Computed values

According to PBEsol, orthorhombic Ba3Zr2O7 [No. 71] (lattice fixed to that of Ba3Ti2O7) has an electron effective mass of 0.47 m₀. According to PBEsol, triclinic BaK2GeSSe3 [No. 1] (lattice fixed to that of BaAg2GeSSe3) has an electron effective mass of 0.41 m₀. At the WC level, trigonal CaB2O3F2 [No. 157] shows an electron effective mass of 0.66 m₀. At the r2SCAN+D3(BJ)-ATM level, monoclinic C16H11BrO [No. 14] (at p = 3 GPa) (remark: doubtful) shows an electron effective mass of 4.21 m₀.